interface between CuZn(110) and TaN-terminated TaN(0001) (ε-TaN structure) | r2SCAN+rVV10 | W_sep: 2.00 J/m^2 | Wad (capped at 2γ_metal): 2.00 J/m^2 | wetting angle θ: 76 deg | interfacial distance: 2.09 Å
Cmc21 K2Se3(100) on P6222 CrSi2(10-10) | r2SCAN+rVV10 | shortest distance across the interface: 2.37 Å
CuZn(110) on Al2O3(01−12) (corundum structure) | r2SCAN+rVV10 (remark: this method failed a lab check: a work of adhesion's change between two substrates) | W_sep: 0.99 J/m^2 | Wad (capped at 2γ_metal): 0.99 J/m^2 | wetting angle θ: 113 deg
ScSn/amorphous HfSiO4 | r²SCAN (remark: a learned potential made the glass; this method failed a lab check: effective work function on HfO₂) | effective metal work function: 3.765 eV